When a Ga atom (neighbours O at 1.87, 1.90, 1.92, 2.01 and 2.02 Å; nearest metal Ga at 2.88 Å; 5.08 Å from the defect) at an O vacancy (charge +1; the missing O was bonded to 1 In, 2 Ga and 1 Zn; nearest metals Ga at 1.8 Å, In at 2.4 Å, Ga at 2.4 Å, Zn at 2.4 Å and Ga at 3.5 Å) in amorphous InGaZnO_x (In/Ga/Zn molar ratio 1/2/1) is calculated with r²SCAN (remark: a learned potential made the glass; this form is never the stable one in HSE06), the spin-up minus spin-down s-electron count in the atomic PAW sphere is 0.003 electrons, the atomic p spin population (PAW sphere) is 0.002 electrons and the d-projected spin population within the atomic PAW sphere is 0.001 electrons.
When Al(CH₃CH(CH₂)CH₃)2Cl* → Al(CH₃CH(CH₂)CH₃)Cl* + CH₃CH(CH₂)CH₃* on the Al-terminated Al₃Ta(110) surface is calculated with r²SCAN+rVV10//rev-vdW-DF2 (remark: this method puts whole depositions too far uphill; a pose with a barely broken bond is lower), the energy of reaction with all species adsorbed separately is 0.24 eV.
We ran PBE0-D3(BJ)//ωB97X-D3(BJ) on gas-phase HCOOH fragmenting into O₂CH and atomic hydrogen (parent molecule: formic acid) (remark: not checked against measurements) and found that its 0 K bond dissociation energy is 4.54 eV.
We ran LDA on polar o-Hf₀.₅Zr₀.₅O₂ co-doped on the cation sublattice with Ga (6.25%) and Ta (6.25%) (stress-free, one quasi-random Hf14Zr14Ga2Ta2O64 cell, uniform polarization reversal with the polar and spacer layers swapping roles) (remark: not checked against measurements) and found that its ΔE between final and initial polarization states, E_final − E_initial, with dopants kept on their original sites is 8.4 meV per formula unit and its switched charge density along c divided by two (Ps) is 53.1 μC/cm2.
We ran r²SCAN on the polar Pca2₁ phase of ZrO₂ with 6.25 cat.% Sn (stress-free, one quasi-random Zr30Sn2O64 cell, uniform polarization reversal with oxygen crossing the cation planes, through Pbcm) (remark: the same calculation in r2SCAN+rVV10 missed its lab check; real films switch at far lower fields) and found that its homogeneous-switching coercive field from the path's steepest slope, forward is 14.2 MV/cm and its intrinsic coercive field for backward switching, from the steepest slope of the energy path is 14.2 MV/cm.
We ran HSE06 on r²SCAN geometries on an O atom (bonded to 4 In; 3.52 Å from the defect) at an O vacancy (charge +2; the missing O was bonded to 1 In and 2 Ga; nearest metals Ga at 2.1 Å, In at 2.3 Å, Ga at 2.8 Å, In at 3.4 Å and Ga at 3.4 Å) in a-InGaO (In:Ga = 3:1) (remark: such values missed their lab check; a learned potential made the glass; includes a lasting rearrangement of the glass) and found that its oxygen-17 quadrupolar coupling C_Q is 3.83 MHz.
When a nitrogen dopant on an oxygen site in monoclinic gallium oxide (on the O site with 3 Ga neighbours at a mean 1.91 Å, net spin 1 μB at charge +2 and 0 μB at charge +1, in a metastable form at charge +1) is calculated with DD-r²SCAN, the E(2+/+) - E_VBM is 2.93 eV and the E_CBM - E(2+/+) is 2.61 eV.
When Si on Ga's site in zinc-blende GaSb (F-43m) (charge +1, no free-carrier scattering, 1e20 defects/cm³) is calculated with PBEsol (partly with r²SCAN force constants) + T-matrix and Boltzmann transport (remark: the same calculation in r2SCAN missed its lab check on dopants that give free carriers; the defect's scattering is probably a little low; the host's gap nearly or wholly closes in this functional), the lattice thermal conductivity at 300 K with defect scattering from force-constant changes only is 27.2 W m-1 K-1.
When an antimony dopant on a gallium site in zinc-blende gallium arsenide (neutral, 1e20 defects/cm³) is calculated with HSE06 (partly with r²SCAN force constants) + T-matrix and Boltzmann transport (remark: the same calculation in r2SCAN missed its lab check; rough, as its electronic state depends on the k-points; the force constants are rough), the mean rate of pure mass-difference scattering of phonons by defects at 0.5 THz is 0.0061 ns⁻¹, the mean rate of pure mass-difference scattering of phonons by defects at 1 THz is 0.13 ns⁻¹, the mean rate of pure mass-difference scattering of phonons by defects at 1.5 THz is 1.4 ns⁻¹, the mean rate of pure mass-difference scattering of phonons by defects at 2 THz is 15 ns⁻¹, the mean rate of pure mass-difference scattering of phonons by defects at 3 THz is 11 ns⁻¹ and the mean rate of pure mass-difference scattering of phonons by defects at 4 THz is 2.3 ns⁻¹.
We ran r²SCAN on an In atom (with a share of the trapped electrons; neighbours O at 2.18, 2.18, 2.27 and 2.27 Å; H at 2.28 Å; nearest metal Zn at 2.86 Å; 1.87 Å from the defect) at an O vacancy holding one H (charge -1; as H on metal; the missing O was bonded to 1 In, 1 Ga and 1 Zn; nearest metals In at 1.9 Å, Ga at 2.1 Å, Zn at 2.1 Å, Ga at 2.8 Å and Ga at 3.2 Å) in amorphous InGaZnO4 (remark: not checked against measurements; a learned potential made the glass; it may ionize in a larger cell; metals trap two of the electrons, and in HSE06 such forms are almost never as stable as charge +1; without the cell's charged background, about 0.2 eV higher per unit of positive charge; with the core hole its sign may differ) and found that its In 1s binding energy shift without final-state effects, relative to the In average in the defect-free film is -0.14 eV and its In 1s binding energy shift without final-state effects, relative to the same atom in the absence of the defect is 0.07 eV.
We ran r²SCAN on HSE06 geometries on a vacancy of Si in 3C-SiC (F-43m) (3C polytype, charge -1, spin 3/2, about Td symmetry) (remark: such values missed their lab check; not corrected for spin contamination; values under 150 MHz may be the supercell's) and found that its ZFS parameter D (spin-spin only) is 0.00 MHz and its magnitude of the zero-field splitting parameter E (spin-spin contribution only) is 0.00 MHz.
We ran r²SCAN+rVV10//rev-vdW-DF2 on the breakdown of the cyclopentadienyl complex Al(CH₃CH(CH₂)CH₃)2(Cp) into Al(CH₃CH(CH₂)CH₃)(Cp) and CH₃CH(CH₂)CH₃ (all adsorbed) on the aluminum/iridium-terminated (110) face of IrAl (remark: the same calculation in rev-vdW-DF2 missed its lab check) and found that its activation energy (Ea) relative to the adsorbed reactant state is 0.41 eV and its apparent activation barrier, referenced to the gas-phase reactant is -3.49 eV.
We ran ωB97X-D3(BJ) on gaseous Co(CO)2⁺ (triplet, cation of: dicarbonylcobalt) and found that its vibrational zero-point energy is 0.426 eV, its lowest harmonic vibrational wavenumber is 74 cm⁻¹ and its highest harmonic frequency ω_max is 2337 cm⁻¹.
We ran r²SCAN+rVV10 on a surface Ge atom (bonded to H and 3 Ge; level with the surface's top heavy atom; one of 12 alike) of (110) face of germanium whose topmost atoms each carry a single hydrogen atom and found that its internuclear distance of the germanium-hydrogen bond is 1.54 Å, its minimum Ge–Ge bond length is 2.43 Å and its upper end of the Ge–Ge bond-length range is 2.44 Å.
We ran ωB97M-V//r²SCAN+rVV10 on the reaction La(CH3)* + 2 Cl* → La vacancy + LaCl2(CH3)(g) at a top La atom (originally bonded to 8 Cl) on (101̄0)-oriented LaCl₃ surface (1.96 nm² cell) (remark: not checked against measurements) and found that its desorption energy (E_des) of the etch product is 5.24 eV.
We ran r²SCAN on the P42/mnm phase of SnO₂ containing 1.7×10²¹ bromine atoms per cm³ in place of 3.12% of its oxygen atoms (periodic array of neutral dopants, at the undoped r2SCAN lattice, site symmetry m) (remark: not checked against measurements; another form is close in energy, and other methods may prefer it) and found that its average Br nearest-neighbor distance is 2.467 Å, its distance from Br to its closest neighboring atom is 2.429 Å, its maximum nearest-neighbor (NN) distance d_max of Br is 2.486 Å, its off-centre displacement of bromine is 0.42 Å, its mean NN distance dNN of the replaced atom (undoped host) is 2.064 Å and its mean linear strain ε_lin if the fixed-cell constraint were released is 1.266 %.
We ran transition-state theory on ωB97M(2)//PBE0-D3(BJ) on the gas-phase reaction TeHMe → Te + CH4 (remark: not checked against measurements; the products need a change of spin) and found that its decadic logarithm of k∞ in s⁻¹ at a temperature of 200 °C is -5.7, its decadic logarithm of k∞ in s⁻¹ at a temperature of 300 °C is -2.3 and its decadic logarithm of k∞ in s⁻¹ at a temperature of 400 °C is 0.0.
When a copper dopant on a hafnium site in ordered Hf₀.₅Zr₀.₅O₂ (Pc) (polar orthorhombic phase, Hf and Zr in alternate (001) planes, charge +1, spin 2, about C1 symmetry, nucleus: Zr with 7 O at 2.04 to 2.30 Å, 3.62 Å from the atom with the most spin) is calculated with PBEsol on HSE06 geometries (remark: not checked against measurements; this charge is never the stable one; a lower, rearranged state exists; not a gapped ground state in this method), the quadrupole interaction constant eQV_zz/h for zirconium-91 is 19.9 MHz.
We ran optB88-vdW//r²SCAN+rVV10 on the reaction [C5H7O2]* + Ru(cymene)(chd) → [C5H7O2]Ru(cymene)* + chd (Ru(cymene)(chd) = (1,3-cyclohexadiene)(p-cymene)ruthenium) at a full inhibitor layer of acetylacetone (enol) (bound by Hacac → C5H7O2* + ½ H2; 2.5 per nm²) on bare Ru(0001) surface (1.57 nm² cell) (remark: not checked against measurements; from a constrained structure, not a true saddle; the products lie above the transition state) and found that its apparent activation energy relative to the separated reactants is 1.13 eV.
We ran HSE06 on V_O defect in amorphous Ga-Zn oxide, Ga/Zn = 2/1 (mean over 4 sites with 2 Ga + 2 Zn around the O site) (remark: a learned potential made the glass; not checked against measurements) and found that its minimum single-hop barrier for vacancy migration, q = +2 is 0.64 eV.
We ran PBE0-D3(BJ)//ωB97X-D3(BJ) on ZrCl(NH₂)₂⁻ formation through loss of neutral NH₂ in DEA to gaseous ZrCl(NH₂)₃ (remark: not checked against measurements) and found that its thermodynamic threshold (T = 0 K) is 3.78 eV.
When the gas-phase reaction B(NMe2)(OH)2 → B(NMe2)(OH) + OH is calculated with CCSD(T)//PBE0-D3(BJ) (remark: not checked against measurements), the BDE at 298 K is 595.5 kJ mol⁻¹.
We ran HSE06 on a sodium dopant on a zirconium site in orthorhombic lead zirconate (remark: the host's gap is unsure) and found that its E(-/3-) - E_VBM is 0.73 eV and its E_CBM - E(-/3-) is 3.15 eV.
When a tin dopant on a gallium site neighboring a lithium dopant on a gallium site in α-gallium nitride (charge 0, C1 symmetry, local vibrational mode: the 2nd highest of 5, mainly a stretch of N-Li, in a phonon gap) is calculated with r²SCAN (remark: its lab check passed, but had no case like this), the Δω_harm (⁷Li → ⁶Li at the defect) is 6.6 cm⁻¹ and the Δω_harm (¹⁴N → ¹⁵N at an N site 2.19 Å from the defect Li) is -6.5 cm⁻¹.